Calculated properties

* Cl at the asymmetric 60° grain boundary (-9 3 4)/(-5 -1 20) in C11b MoSi2, lowest arrangement found, 3.32 solute atoms per nm²: DFT (r2SCAN) (remark: not checked against measurements; the solute changed the boundary's structure; counted from an added atom in the bulk, though it's lower there on a host's site; may not be converged with the cell's size; a lower structure may exist) segregation energy from an interstitial site in bulk MoSi2 (negative if bound) (mean per solute atom) -7.89 eV